r²SCAN run on NbMgLaBaO6 (space group F-43m) finished: nearest neighbours (Nb–O) = 1.98 Å, nearest neighbours (Mg–O) = 2.05 Å, nearest neighbours (Ba–O) = 2.84 Å, nearest neighbours (La–O) = 2.84 Å
r2SCAN+U run on CrSbF4 (space group Pmn21) finished: nearest neighbours (Cr–F) = 1.93 Å, nearest neighbours (Sb–F) = 2.00 Å
r2SCAN+U run on V2Si4O11 (space group P-1) finished: nearest neighbours (Si–O) = 1.58 Å, nearest neighbours (V–O) = 1.82 Å
r²SCAN run on NbBiO4 (space group C2/c) finished: nearest neighbours (Nb–O) = 1.96 Å, nearest neighbours (Bi–O) = 2.13 Å
r²SCAN run on Lu2SrO4 (space group Fd-3m) finished: nearest neighbours (Lu–O) = 2.24 Å, nearest neighbours (Sr–O) = 2.38 Å
r²SCAN run on ScInS2 (space group R-3m) finished: nearest neighbours (Sc–S) = 2.60 Å, nearest neighbours (In–S) = 3.15 Å
r2SCAN+U run on SrCoF6 (space group C2/m) finished: nearest neighbours (Co–F) = 1.78 Å, nearest neighbours (Sr–F) = 2.65 Å
r²SCAN run on RuMg2H6 (space group Fm-3m) finished: nearest neighbours (Ru–H) = 1.67 Å, nearest neighbours (Mg–H) = 2.34 Å
r²SCAN run on Mg2ZnO3 (space group Cc) finished: nearest neighbours (Mg–O) = 1.97 Å, nearest neighbours (Zn–O) = 1.98 Å
r²SCAN run on UCs2O4 (space group I4/mmm) finished: nearest neighbours (U–O) = 1.92 Å, nearest neighbours (Cs–O) = 3.14 Å